First-principles data

Compound, Space group, Case, Theory, Largest magnetic moment on any atom calculated with PBEsol+U+V [Bohr magnetons]
CoF₄Rb, Cmcm, element: Co, PBEsol+U+V (U and V by linear response), 2.98
Li2NiMnO4, P2, element: Mn, PBEsol+U+V (U and V by linear response), 2.88
FeIn₂Li₃O₆, C2/m, -, PBEsol+U+V (U and V by linear response), 3.96
CuNi(TeO3)2, P21/c, element: Cu, PBEsol+U+V (U and V by linear response), 1.71
FeCr2O4, I41/amd, element: Fe, PBEsol+U+V (U and V by linear response), 3.31
KCoO2, I-42d, element: Co, PBEsol+U+V (U and V by linear response), 2.72
CrMoO₃, R3̄, element: Mo, PBEsol+U+V (U and V by linear response), 2.49
CoFe₃Li₄O₈, P1, element: Fe, PBEsol+U+V (U and V by linear response), 3.63
CuF₇FeRb, Pc, element: Cu, PBEsol+U+V (U and V by linear response), 3.91
Ca₄FeO₅, C2/m, element: Fe, PBEsol+U+V (U and V by linear response), 3.46
LiNi2CrO4, P-1, element: Ni, PBEsol+U+V (U and V by linear response), 2.58
CrO₅PV, C2/c, element: Cr, PBEsol+U+V (U and V by linear response), 2.46
Ba₃Cr₂O₈, C2, element: Cr, PBEsol+U+V (U and V by linear response), 0.75
MnO₂, P2/m, element: Mn, PBEsol+U+V (U and V by linear response), 2.91
AgCrF₃, C2/c, element: Cr, PBEsol+U+V (U and V by linear response), 3.11
CoCs₂O₃, C2/m, element: Co, PBEsol+U+V (U and V by linear response), 2.77
CoF₆K₃, Fm3̄m, element: Co, PBEsol+U+V (U and V by linear response), 0.00